bare Ru(0001) slab, surface Ru atom (bonded to H and 9 Ru, and to Si of the adsorbate; 0.1 Å above the adsorbate-free surface's top heavy atom; one of 3 alike) beside reacted SiH3Cl (split into ClSi (on Ru) and 3 × H (on Ru)), areal coverage of 0.99 per square nanometer by RPBE ΔSCF on r2SCAN+rVV10 geometries (remark: its lab check passed, but had no case like this; other products may be lower) -> core-level Ru 3d5/2 binding energy (from the Fermi level, calibrated to one measured line) 279.63 eV, core-level Ru 3d5/2 binding-energy shift (relative to the substrate's own line) -0.36 eV
bare (110) face of RuAl, surface Ru atom (bonded to 6 Al and 4 Ru, and to O of the adsorbate; 0.1 Å above the adsorbate-free surface's top heavy atom) beside intact adsorbed H2O2, areal coverage of 1.00 per square nanometer by r2SCAN ΔSCF on r2SCAN+rVV10 geometries (remark: its lab check passed, but had no case like this; its calibration, in a metal, may not carry over; at best metastable, as a reacted form is lower) -> core-level Ru 3d5/2 binding energy (from the Fermi level, calibrated to one measured line) 278.84 eV